First-principles data

According to r2SCAN meta-GGA, ZrTaN2 (P63/mmc) has an energy of formation of -1.5 eV/atom. According to r2SCAN meta-GGA, FeNaNiO3 (P2_1/m) has an energy of formation of -1.6 eV/atom. At the r2SCAN meta-GGA level, quicksilver (Hg) (P6/mmm) shows an energy of formation of 0.0 eV/atom. At the r²SCAN+rVV10 level, Pt3Rb2Te4 (Fmmm) shows an energy of formation of -0.7 eV/atom.